{"formula": "K6Mo2O9", "sg": "Fm-3m", "xc": "HSE06", "calculated band gap [eV]": 3.10}
{"formula": "Cu2RuO5", "sg": "I4mm", "xc": "r2SCAN+U+rVV10", "density [g/cm³]": 4.01, "energy above competing phases [meV/atom]": 142}
{"formula": "TaWTe4", "sg": "Pmn21", "xc": "r2SCAN+rVV10", "mean surface energy of the equilibrium shape [J/m²]": 0.43, "share of the equilibrium shape on its main form of face [%]": 57, "flatness of the equilibrium shape": 2.78, "elongation of the equilibrium shape": 1.11, "sphericity of the equilibrium shape": 0.76, "formation energy of a 5 nm particle [eV per atom]": -0.153}
{"formula": "Zn5O4F2", "sg": "Pnnm", "xc": "r2SCAN", "magnetic moment [μB/atom]": 0.00}
{"formula": "Li3Fe4Ir8Si", "sg": "Pm-3m", "xc": "r2SCAN", "formation energy [eV/atom]": -0.28}
{"formula": "Cu2FeS3", "sg": "Pnma", "xc": "r2SCAN", "bulk modulus [GPa]": 71}
{"formula": "Cu16Ga7SnB8PS31", "sg": "P1", "xc": "r2SCANh", "magnetic moment [μB/atom]": 0.00}
{"formula": "Y6WO12", "sg": "R-3", "case": "neutral O vacancy, oxygen-rich environment", "xc": "r2SCAN", "formation energy [eV]": 6.10}